## PrMo2SbO9 in C2/c
r²SCAN results
first-neighbor distance r(Mo–O): 1.74 angstrom
first-neighbor distance r(Sb–O): 1.99 angstrom
first-neighbor distance r(Pr–O): 2.43 angstrom

## Li2ScPuTe4 in P2/m
r²SCAN+rVV10 results
VB1–VB2 splitting in the spin channel of the VBM: 0.22 eV

## CaMnTi2N4 in Cmcm
HSE results
calculated band gap E_g: 0.00 eV

## C12H24MnN10O10 in P-1
r²SCAN+rVV10 results
E_hull: 164 meV atom⁻¹
cohesive energy: 4.53 eV atom⁻¹
density ρ: 1.76 g cm⁻³

## HfRh2Zn in Fm-3m
r²SCAN results
bulk modulus B_0: 201 GPa

## Rb7NaGe8 in Pa-3
r²SCAN results
E_hull: 0.0 meV atom⁻¹
cohesive energy: 2.62 eV atom⁻¹
density ρ: 3.47 g cm⁻³

## Mg4In5Ga in P4/mmm
r²SCAN results
In 5s partial density of states at the Fermi level per eV per In atom: 0.11
In 5p partial density of states at the Fermi level per eV per In atom: 0.40
Ga 4s partial density of states at the Fermi level per eV per Ga atom: 0.13
Ga 4p partial density of states at the Fermi level per eV per Ga atom: 0.25

## LaIrPtAl2 in P4/nmm
r²SCAN results
density of electronic states at ε_F: 0.55 per eV per atom

## YPd3 in P63/mmc
r²SCAN results
avg. Im ε_inter for λ from 800 to 2500 nm: 22

## C11H11N5O7 in Cc
r²SCAN+rVV10 results
E_form: -0.18 eV atom⁻¹

## CsNiF3 in R-3m
HSE results
calculated smallest direct gap: 6.11 eV

## MgZn10Ga2 in Fmmm
r²SCAN results
number of electrons in occupied 3d states per Zn atom: 10
E_F-referenced center of mass of the occupied Zn 3d partial DOS: -7.98 eV
number of electrons in occupied 4s states per Ga atom: 1.5
E_F-referenced center of mass of the occupied Ga 4s partial DOS: -7.02 eV
number of electrons in occupied 4p states per Ga atom: 3.3
E_F-referenced center of mass of the occupied Ga 4p partial DOS: -4.48 eV

## W2Co3Ir3 in Pm
r²SCAN results
worst-axis resistivity scaling figure of merit ρ_0 × λ: 33.2 ×10⁻¹⁶ Ω m²

## Sr6Lu2Al4O15 in C2
r²SCAN with spin–orbit coupling results
VB spin splitting: 12 meV
spin splitting Δ_CB: 0.00 meV

## BiNbO4 in I41/a
r²SCAN results
mean net atomic charge of Bi from Bader analysis: 2.11 e
mean net atomic charge of Nb from Bader analysis: 2.76 e
mean net atomic charge of O from Bader analysis: -1.22 e

## Ba2RhO4 in I41/acd
r²SCAN results
mean net atomic charge of Ba from Bader analysis: 1.55 e
mean net atomic charge of Rh from Bader analysis: 1.57 e
mean net atomic charge of O from Bader analysis: -1.17 e

## BaEuF5 in C2/c
HSE results
calculated smallest direct gap: 5.32 eV

## Cs2LiInSb2 in Ibam
r²SCAN+rVV10 results
E_form: -0.67 eV atom⁻¹

## Tb2Co7B3 in P6/mmm
r²SCAN results
remark: 4f moments left out
logarithmic volume derivative of the magnetic moment: 1.15
inverse volume compressibility: 191 GPa

## Hf2Co2Zn in Immm
r²SCAN results
calculated SOC-corrected band gap: 0.00 eV

## Zr2Mn2C3 in C2/m
r²SCAN results
atomic volume: 12.0 Å³/atom

## Ba4Sm2Cu2O9 in P-4n2
r²SCAN results
remark: 4f levels left out; 4f moments left out
∂E_g/∂p: 4.2 meV/GPa
calculated bandgap volume deformation potential α_V: -0.40 eV
calculated direct band gap deformation potential ∂E_g,dir/∂ln V: -0.41 eV
logarithmic volume derivative of the magnetic moment: -0.20
inverse volume compressibility: 94.9 GPa

## Sr2ScPd4Ga3 in P-4m2
r²SCAN results
E_form: -0.76 eV atom⁻¹

## Ni2PdZn3 in P4/mmm
r²SCAN results
bandwidth of hyperbolic dispersion: 0.00 eV
avg. Im ε_inter for λ from 800 to 2500 nm: 22